First-principles data

crystal, space group, system, theory, ⁷⁵As nuclear quadrupole coupling constant [MHz], spin-up minus spin-down electron count in the atom's Voronoi cell [electrons]
zinc-blende GaAs, F4̄3m, "substitutional Zr impurity at the Ga site (ZrGa), charge 0, spin 1/2, about D2 symmetry, nucleus: As with 4 Ga at 2.44 to 2.45 Å, 6.22 Å from the atom with the most spin, mean of 4 alike", PBEsol on HSE06 geometries, -5.10, 0.005